Computed values

antifluorite Na$_{2}$Po by r2SCAN+rVV10 -> splitting of the top two valence bands 0.00 eV
Nb$_{3}$SeI$_{3}$Cl$_{4}$ (space group P3m1) by r2SCAN+rVV10 -> splitting of the top two valence bands 0.00 eV